DFT results

We ran HSE06 (relaxed in HSE06) + transition-state theory with r2SCAN prefactors on interstitial H in amorphous In-Zn-O with an In/Zn atomic ratio of 2/1 (sample #3, 168 atoms) (remark: a learned potential made the glass; the activation energy is too high, to judge by measurements; the highest saddle's energy is only estimated) and found that its log₁₀ Dq (cm² s⁻¹), q = +1, at 100 °C is -24.0, its log₁₀ Dq (cm² s⁻¹), q = +1, at 200 °C is -19.4, its log₁₀ Dq (cm² s⁻¹), q = +1, at 300 °C is -16.4 and its log₁₀ Dq (cm² s⁻¹), q = +1, at 400 °C is -14.2.
When vacant O site in low-density amorphous InGaZnO4 (mass density 5.24 g/cm³) (mean over samples) is calculated with r2SCAN + transition-state theory (remark: a learned potential made the glass; not checked against measurements), the log₁₀ Dq (cm² s⁻¹), q = +2, at 100 °C is -22.3, the log₁₀ Dq (cm² s⁻¹), q = +2, at 200 °C is -17.8, the log₁₀ Dq (cm² s⁻¹), q = +2, at 300 °C is -14.9 and the log₁₀ Dq (cm² s⁻¹), q = +2, at 400 °C is -12.9.
We ran HSE06 (relaxed in HSE06) + transition-state theory with r2SCAN prefactors on H_i in a-In-Ga-Zn-O (In:Ga:Zn = 4:1:1) (sample #7, 174 atoms) (remark: a learned potential made the glass; the activation energy is too high, to judge by measurements; corrected for the glass's own relaxation) and found that its log₁₀ Dq (cm² s⁻¹), q = +1, at 100 °C is -15.6, its log₁₀ Dq (cm² s⁻¹), q = +1, at 200 °C is -12.6, its log₁₀ Dq (cm² s⁻¹), q = +1, at 300 °C is -10.6 and its log₁₀ Dq (cm² s⁻¹), q = +1, at 400 °C is -9.2.
When interstitial H in amorphous In-Zn oxide (In:Zn = 1:2) (156-atom sample no. 2) is calculated with HSE06 + transition-state theory with r2SCAN prefactors (remark: a learned potential made the glass; the activation energy is too high, to judge by measurements; corrected for the glass's own relaxation), the log₁₀ Dq (cm² s⁻¹), q = +1, at 100 °C is -19.3, the log₁₀ Dq (cm² s⁻¹), q = +1, at 200 °C is -15.5, the log₁₀ Dq (cm² s⁻¹), q = +1, at 300 °C is -13.0 and the log₁₀ Dq (cm² s⁻¹), q = +1, at 400 °C is -11.3.